r²SCAN gives hexagonal BaSrMg₄Ag₆ (P6/mmm) (+4.5% biaxial strain in the (10-10) plane, other dimensions held) an avg. NN distance rNN of 3.002 angstrom, a shortest Mg–X distance (X in the first shell) of 2.871 angstrom and a maximum distance from Mg to its first-shell neighbors of 2.966 angstrom.
PBEsol gives tetragonal TaPt₂Ag (I4/mmm) an E_form of -0.43 eV/atom.
PET-OMat-S (machine-learned potential) predicts that trigonal Pd₂Zn₃ (P3̄m1) has a bulk modulus K of 102 GPa.
PET-OMAD-S (machine-learned potential) gives Sc5SbBi4 (Immm) (remark: without LO-TO splitting) a highest phonon wavenumber at q = 0 (without LO–TO splitting) of 210 1/cm.
TPSS gives TiHfV2N4 (P3m1) a V/N of 11.5 Å³/atom.
MS2 predicts that orthorhombic W₂B₃ (Imm2) has an E_form of -0.21 eV/atom.
r²SCAN gives cubic Zr₃Pd (Pm3̄n) a volumetric mass density of 7.700 g cm⁻³, an avg. NN distance rNN of 2.817 angstrom, a lattice parameter a of 5.473 angstrom and an average Zr-site bond length (14 nearest neighbors) of 3.180 angstrom.
PET-OMAD-S+D3(BJ) (machine-learned potential) predicts that tetragonal PbSi₇C₈ (P4̄m2) has an E_form of -0.02 eV/atom.
AK13 predicts that orthorhombic Mg₅SSe₄ (Immm) has a theoretical minimum vertical band gap of 3.429 eV.
r²SCAN predicts that monoclinic Sr₂Ca₄TeSe₅ (C2) has a harmonic average of the effective mass of holes over crystal directions of 0.440 m_e, a maximum zone-centre vibrational frequency of the computational cell of 227.8 1/cm and a ΔH_mix relative to SrCa₂Te₃ (Immm) and SrCa₂Se₃ (Immm) of 13.91 meV/atom.
mBEEF predicts that half-Heusler TiPtGe (F4̄3m) has a V/N of 17.2 Å³/atom.
PBEsol gives triclinic BeZnPb₂Sb₃P (P1) a mean density of states in a window of roughly ±0.2 eV centred on EF of 0.152 states/eV per atom.
HSEsol predicts that KTiF5 (Immm) (on the lattice of KZrF5) has a theoretical VBM–CBM gap of 6.31 eV.
r²SCAN predicts that beta-tellurium trioxide (+2% uniaxial strain along [0001]) has a minimum optical phonon frequency ω_min at the Γ point (imaginary modes negative) of 221.6 1/cm, an average high-frequency dielectric constant of 4.622 and a directionally averaged long-wavelength refractive index of 2.150.
PBEsol gives KLiNb2O6 (R3) an average electron effective mass of 0.99 m_e.
HSE06+D3 predicts that α-krypton difluoride (remark: without LO-TO splitting) has a highest phonon wavenumber at q = 0 (without LO–TO splitting) of 532 1/cm.
HSE06 gives orthorhombic Y₂ScInN₄ (Pmm2) (-3.6% uniaxial strain along [001]) a theoretical minimum vertical band gap of 1.729 eV.
MS-PBEl predicts that Hf2RuPd (P4/mmm) (remark: doubtful: it includes the strain energy of another functional's geometry) has an E_form of -0.74 eV/atom.
r²SCAN predicts that triclinic CsScGeBr₃Cl₃ (P1) has an E_form of -1.79 eV/atom.
r2SCAN+rVV10 predicts that tetragonal Y₄RuNi₃ (P4/mmm) has a mean density of states in a window of roughly ±0.2 eV centred on EF of 0.517 states/eV per atom.
PBEsol gives cubic Sc₄O (Pm3̄m) a volumetric mass density of 3.600 g cm⁻³, an avg. NN distance rNN of 2.429 angstrom, a lattice parameter a of 4.487 angstrom and a mean first-shell distance at the Sc site of 2.863 angstrom.
PBEsol predicts that tetragonal Nb₃TiMo₄ (P4/mmm) (remark: without LO-TO splitting) has a highest phonon wavenumber at q = 0 (without LO–TO splitting) of 282 1/cm.
HSE06 gives Ti2Rh2BiAs (P-4m2) a bulk modulus K of 160 GPa.
r2SCAN+D3(BJ) predicts that scheelite-type YVO4 (I41/a) has a theoretical VBM–CBM gap of 3.18 eV. Experimentally, YVO4 (I41/amd) has a band gap of 3.7 eV (host lattice of activated phosphor).
LDA predicts that La2Ni3Ge (P-6m2) (-1% biaxial strain in the (0001) plane) has a mean density of states in a window of roughly ±0.2 eV centred on EF of 0.665 states/eV per atom, an E(ε) − E(0) of 2.254 meV/atom and a mean in-plane stress (negative in compression) of -1.979 GPa.
PBEsol gives monoclinic Au₂Ag₅ (C2/m) a minimum optical phonon frequency ω_min at the Γ point (imaginary modes negative) of 71.27 1/cm.
HSE06 gives In5Ga2P5As2 (R3m) (+0.75% biaxial strain in the (0001) plane) a theoretical VBM–CBM gap of 0.88 eV.
PBEsol predicts that tetragonal CaCuAsN (P4/nmm) has a second-order elastic constant C33 of 212.3 GPa, a second-order elastic constant C44 of 49.18 GPa, a Hill-averaged Poisson ratio of 0.297, a polycrystalline longitudinal sound velocity of 5.431 km s⁻¹, a shear sound speed (polycrystalline) of 2.918 km s⁻¹ and an elastic-constant Debye temperature TD of 389.9 K.
PET-OMat-S (machine-learned potential) gives tetragonal La₂AsN (P4/mmm) (remark: without LO-TO splitting) a highest phonon wavenumber at q = 0 (without LO–TO splitting) of 200 1/cm.
GFN1-xTB (tight binding) gives orthorhombic GeSi₃ (Pmmn) (+3% biaxial strain in the (001) plane, other dimensions held) a theoretical VBM–CBM gap of 0.29 eV.
Stillinger-Weber (force field) predicts that tetragonal Hg₄S₂SeTe (I4̄2m) (remark: without LO-TO splitting) has a highest phonon wavenumber at q = 0 (without LO–TO splitting) of 335 1/cm.
HSE06 gives Zr2AlN (C2/m) a V/N of 16.2 Å³/atom.